Formula, Symmetry, Method, Result
rhombohedral Al1 Cr2 O6 Sc1, "R3, No. 146", MACE-MPA-0+D3(BJ) (machine-learned potential), shear modulus (Hill average) 95.97 GPa; Young's modulus (Hill average) 250.6 GPa; elastic constant C11 347.6 GPa; elastic constant C12 173.4 GPa; elastic constant C13 143.6 GPa; elastic constant C33 322.0 GPa
tetragonal Cd1 K2 Si1 Te4, "I-42m, No. 121", DFT-PBEsol, shear modulus (Hill average) 10.29 GPa; Young's modulus (Hill average) 26.29 GPa; elastic constant C11 31.77 GPa; elastic constant C12 13.16 GPa; elastic constant C13 9.26 GPa
GaAl4BAs6, P3m1, DFT-PBEsol, shear modulus (Hill average) 41.93 GPa; Young's modulus (Hill average) 106.3 GPa; elastic constant C11 133.5 GPa; elastic constant C12 48.43 GPa; elastic constant C13 40.62 GPa
WHf2Si2C5, R3m, PET-OMAD-S (machine-learned potential), shear modulus (Hill average) 56.94 GPa; Young's modulus (Hill average) 154.8 GPa; elastic constant C11 290.9 GPa; elastic constant C12 113.6 GPa; elastic constant C13 124.6 GPa; elastic constant C33 350.2 GPa